DFT results

Compound, Space group, System, Theory, Remark, Result
AlIn2N2P, Imm2, -, MACE-MPA-0 (machine-learned potential), -, Hill-averaged shear modulus GH 34.52 GPa; polycrystalline Young's modulus (Hill) 92.98 GPa; Voigt-Reuss-Hill Poisson ratio ν_VRH 0.347; isotropic aggregate VP 5.330 km/s; transverse acoustic velocity vT in polycrystalline form 2.581 km/s; Debye temperature from elastic constants 336.8 K
orthorhombic GaAlBSb3, No. 44, -, LDA, -, volume 24.5 A^3/atom
La2PbI2, R-3m, -, LDA, doubtful: the gap is so narrow that the bands may be crossed or inverted, calculated minimum direct band gap 0.261 eV
Cr4ZnC2P, P-6m2, "(11-20) surface, 5.7 Å film", LDA, -, density of states N(E) averaged over approximately EF ± 0.2 eV 0.883 states/eV per atom; near-EF spin polarization 0.59 %; max. atomic spin moment ms 2.588 Bohr magnetons
Ru2AuAl3, P4/mmm, "(110) surface, 6.5 Å film", MS0, doubtful, density of states N(E) averaged over approximately EF ± 0.2 eV 0.444 states/eV per atom
triclinic Bi4Ta2O11, No. 2, "Hf substituting for Ta (HfTa) (site 1 of 2), substituted fraction x = 1/4", BLYP, doubtful: it includes the strain energy of another functional's geometry, energy of substitution 0.35 eV
tetragonal TiVAl2, No. 139, "neutral missing Al atom (Va_Al), 36-atom supercell, referenced to the pure elements", r2SCAN, doubtful, formation energy 3.11 eV
monoclinic BaY2Se3, No. 12, -, PBEsol, -, density of states N(E) averaged over approximately EF ± 0.4 eV 0.404 states/eV per atom